Within GGA-PBE, CrNbO4 (chromium niobate) (space group Cmcm) is found to have an average electron effective mass of 0.87 m0.